Simulation summary

Crystal, Symmetry, Functional, Separation ΔE between the top valence band and the next lower band at the hole band edge [eV], Minimum energy separation to the next conduction band for states near the CBM [eV], Smallest separation ΔE_min to the next band for near-edge hole states [eV], Magnitude of the exchange splitting of the conduction band edge [eV], Magnitude of the exchange splitting of the valence band edge [eV]
TeO3, "R-3c, no. 167", r2SCAN+rVV10, 0.13, 4.98, 0.00, 0.00, 0.00